trigonal AlGeS3 [P-31m, No. 162]
functional: r²SCAN+D3(BJ)
bulk modulus B_0: 41 GPa